Calculations on Hf-site Er (Er<sub>Hf</sub>) in HfO<sub>2</sub> (Pca2<sub>1</sub>) with r²SCAN yield a non-4f unpaired-electron count for net charge +1 of 0.0, a non-4f unpaired-electron count for net charge 0 of 1 and a non-4f unpaired-electron count for net charge -1 of 0.0.
With r²SCAN, we obtain for Hf-site Er (Er<sub>Hf</sub>) in ordered Hf<sub>0.5</sub>Zr<sub>0.5</sub>O<sub>2</sub> (P-1) (an ordered alloy) a non-4f unpaired-electron count for net charge +1 of 0.0, a non-4f unpaired-electron count for net charge 0 of 1 and a non-4f unpaired-electron count for net charge -1 of 0.0.
With r²SCAN, we obtain for Gd on W's site in WO3 (P21/c) a non-4f unpaired-electron count for net charge -2 of 1 and a non-4f unpaired-electron count for net charge -3 of 0.0.
Calculations on Er on W's site in 2H-WS2 (P63/mmc) with r²SCAN+rVV10 (remark: the spin is unsure) yield a non-4f unpaired-electron count for net charge 0 of 1, a non-4f unpaired-electron count for net charge -2 of 1 and a non-4f unpaired-electron count for net charge -3 of 0.0.